Calculated properties

BaCdSbF (P4/nmm), (101) surface, ending in Sb over CdF; r2SCAN+rVV10; outer atoms move out from slab middle (Sb) 0.08 Å
indium aluminum nitride (In2AlN3) (Cmc21, No. 36); r2SCAN with HSE06 band edges; p type limit above valence band 0.25 eV; n type limit below conduction band -1.83 eV
orthorhombic perovskite BiInO3 (Pna21, No. 33), H at an interstitial site (H(i)); hybrid DFT (HSE06); transition level above valence band (+1/-1) 3.13 eV; transition level below conduction band (+1/-1) 1.05 eV
praseodymium manganese silicide (PrMn2Si2) (I4/mmm, No. 139), (101) surface plane, outermost layer Mn, subsurface Si; DFT (r2SCAN); work function 4.1 eV